Q: What does B2GP-PLYP-D3(BJ)//ωB97X-D3(BJ) give for the gas-phase dissociation SbH2F → SbHF + H (remark: not checked against measurements)?
A: The BDE at 0 K is 2.65 eV.

Task: estimate the PBE0-D3(BJ)//ωB97X-D3(BJ) result for the gas-phase bond fission of LaHCl2 yielding LaHCl + Cl (remark: not checked against measurements).
Answer: BDE at 0 K 5.25 eV

Q: What does B2GP-PLYP-D3(BJ)//ωB97X-D3(BJ) give for the gas-phase dissociation Li(MeCp) → Li + MeCp (remark: not checked against measurements)?
A: The BDE at 0 K is 3.49 eV.

Task: estimate the ωB97M-V//ωB97X-D3(BJ) result for the gas-phase dissociation AlH2(NMe2) → AlH(NMe2) + H (remark: not checked against measurements).
Answer: BDE at 0 K 3.73 eV

Task: estimate the ωB97M-V//ωB97X-D3(BJ) result for the gas-phase dissociation Zr(OEt)4 → Zr(OEt)3 + OEt (remark: not checked against measurements; a structure keeps a stray imaginary mode).
Answer: BDE at 0 K 4.80 eV

Task: estimate the r2SCAN-D4//ωB97X-D3(BJ) result for the gas-phase dissociation ScH3 → ScH2 + H (remark: not checked against measurements).
Answer: BDE at 0 K 2.91 eV

Q: What does B2GP-PLYP-D3(BJ)//ωB97X-D3(BJ) give for the gas-phase dissociation HfF2(NMe2)2 → HfF2(NMe2) + NMe2 (remark: not checked against measurements)?
A: The BDE at 0 K is 4.10 eV.

Task: estimate the ωB97M-V//ωB97X-D3(BJ) result for the gas-phase dissociation PCl2(NEtMe) → PCl(NEtMe) + Cl (remark: not checked against measurements).
Answer: BDE at 0 K 3.57 eV